The reaction HfCp(NMe2)3 → Hf(C5H5)(NMe2)2* + NMe2* (HfCp(NMe2)3 = (cyclopentadienyl)tris(dimethylamido)hafnium) at a full inhibitor layer of ethanol (bound by EtOH → C2H5O* + ½ H2; 5.7 per nm²) on bare Ru(0001) surface (in-plane cell area 1.57 nm², pressure of the gas 10 Pa) was studied in transition-state theory on rev-vdW-DF2//r2SCAN+rVV10 (remark: not checked against measurements; a product has no bond to the surface, and might desorb; an unconfirmed saddle; includes a rearrangement of the surface; the inhibitors move aside, over an unknown barrier; with estimated vibrations), where its log10 of the net rate per site in s⁻¹, ignoring competing reactions (150 °C) equals -22.5, its log10 of the net rate per site in s⁻¹, ignoring competing reactions (250 °C) equals -19.5 and its log10 of the net rate per site in s⁻¹, ignoring competing reactions (350 °C) equals -17.5. A Se-vacancy complex in silicon (charge +1, spin 1/2, about Cs symmetry, nucleus: Si with 3 Si at 2.34 Å, with the most spin) was studied in PBEsol on HSE06 geometries (remark: the isotropic part lacks core polarization), where its isotropic ²⁹Si hyperfine coupling a equals -219 MHz and its axial ²⁹Si hyperfine coupling b (A∥ = a + 2b) equals -40.6 MHz. Within r2SCAN+rVV10//rev-vdW-DF2, O/C54-TiSi2(131) (atomic adlayer, Si/Ti-terminated surface, a < b < c) (1.11 nm² surface supercell) (remark: not checked against measurements) is found to have a mean formation energy per adsorbate (0.9 per nm², against O2(g)) of -4.47 eV, a mean formation energy per adsorbate (2.7 per nm², against O2(g)) of -4.41 eV and a mean formation energy per adsorbate (5.4 per nm², against O2(g)) of -4.22 eV. Within HSE06 on r2SCAN geometries, an O atom (bonded to 3 In; 3.67 Å from the defect) at interstitial H (charge +1; as a hydroxyl; nearest metals In at 2.3 Å, Ga at 2.4 Å, In at 2.5 Å, Ga at 2.6 Å and Ga at 2.9 Å) in amorphous InGaZnO4 (remark: such values missed their lab check; a learned potential made the glass) is found to have a quadrupole coupling C_Q of ¹⁷O of 5.20 MHz.